{"compound": "amorphous 4:2:3 indium-gallium-zinc oxide", "system": "16 Ga atoms, non-defective cell, melt-quench realization 1", "method": "LAK on r2SCAN geometries", "remark": "such values missed their lab check; a learned potential made the glass", "mean absolute ⁷¹Ga quadrupolar coupling constant C_Q over all sites [MHz]": 13.9, "mean absolute value of C_Q (eQV_zz/h) for ⁷¹Ga in the 9 GaO4 units [MHz]": 13.6, "mean absolute value of C_Q (eQV_zz/h) for ⁷¹Ga in the 7 GaO5 units [MHz]": 14.4}
{"compound": "amorphous indium gallium oxide with an atomic In:Ga ratio of 1:1", "system": "36 Ga atoms, non-defective cell, melt-quench realization 2", "method": "r2SCAN meta-GGA", "remark": "such values missed their lab check; a learned potential made the glass", "mean absolute ⁷¹Ga quadrupolar coupling constant C_Q over all sites [MHz]": 17.5, "mean absolute value of C_Q (eQV_zz/h) for ⁷¹Ga in the 16 GaO4 units [MHz]": 17.1, "mean absolute value of C_Q (eQV_zz/h) for ⁷¹Ga in the 19 GaO5 units [MHz]": 18.3}
{"compound": "amorphous 2:3:1 indium-gallium-zinc oxide", "system": "36 Ga atoms, non-defective cell, melt-quench realization 2", "method": "LAK on r2SCAN geometries", "remark": "such values missed their lab check; a learned potential made the glass", "mean absolute ⁷¹Ga quadrupolar coupling constant C_Q over all sites [MHz]": 16.3, "mean absolute value of C_Q (eQV_zz/h) for ⁷¹Ga in the 23 GaO4 units [MHz]": 17.0, "mean absolute value of C_Q (eQV_zz/h) for ⁷¹Ga in the 12 GaO5 units [MHz]": 15.3}
{"compound": "amorphous gallium zinc oxide with an atomic Ga:Zn ratio of 1:1", "system": "36 Ga atoms, non-defective cell, melt-quench realization 2", "method": "r2SCAN with semicore states", "remark": "such values missed their lab check; a learned potential made the glass", "mean absolute ⁷¹Ga quadrupolar coupling constant C_Q over all sites [MHz]": 18.4, "mean absolute value of C_Q (eQV_zz/h) for ⁷¹Ga in the 27 GaO4 units [MHz]": 17.5, "mean absolute value of C_Q (eQV_zz/h) for ⁷¹Ga in the 9 GaO5 units [MHz]": 21.2}
{"compound": "amorphous InGaZnO4", "system": "24 Ga atoms, defect-free, quenched sample 2", "method": "LAK on r2SCAN geometries", "remark": "such values missed their lab check; a learned potential made the glass", "mean absolute ⁷¹Ga quadrupolar coupling constant C_Q over all sites [MHz]": 18.0, "mean absolute value of C_Q (eQV_zz/h) for ⁷¹Ga in the 17 GaO4 units [MHz]": 18.2, "mean absolute value of C_Q (eQV_zz/h) for ⁷¹Ga in the 7 GaO5 units [MHz]": 17.5}
{"compound": "am-Ga2O3", "system": "72 Ga atoms, non-defective cell, melt-quench realization 1", "method": "r2SCAN with semicore states", "remark": "such values missed their lab check; a learned potential made the glass", "mean absolute ⁷¹Ga quadrupolar coupling constant C_Q over all sites [MHz]": 17.5, "mean absolute value of C_Q (eQV_zz/h) for ⁷¹Ga in the 33 GaO4 units [MHz]": 18.4, "mean absolute value of C_Q (eQV_zz/h) for ⁷¹Ga in the 34 GaO5 units [MHz]": 16.9, "mean absolute value of C_Q (eQV_zz/h) for ⁷¹Ga in the 5 GaO6 units [MHz]": 15.2}
{"compound": "amorphous 3:1:2 indium-gallium-zinc oxide", "system": "12 Ga atoms, non-defective cell, melt-quench realization 1", "method": "r2SCAN with semicore states", "remark": "such values missed their lab check; a learned potential made the glass", "mean absolute ⁷¹Ga quadrupolar coupling constant C_Q over all sites [MHz]": 16.6, "mean absolute value of C_Q (eQV_zz/h) for ⁷¹Ga in the 9 GaO4 units [MHz]": 16.1, "mean absolute value of C_Q (eQV_zz/h) for ⁷¹Ga in the 3 GaO5 units [MHz]": 18.3}
{"compound": "amorphous 1:1:2 indium-gallium-zinc oxide", "system": "18 Ga atoms, non-defective cell, melt-quench realization 4", "method": "r2SCAN with semicore states", "remark": "such values missed their lab check; a learned potential made the glass", "mean absolute ⁷¹Ga quadrupolar coupling constant C_Q over all sites [MHz]": 16.5, "mean absolute value of C_Q (eQV_zz/h) for ⁷¹Ga in the 15 GaO4 units [MHz]": 16.4, "mean absolute value of C_Q (eQV_zz/h) for ⁷¹Ga in the 3 GaO5 units [MHz]": 17.2}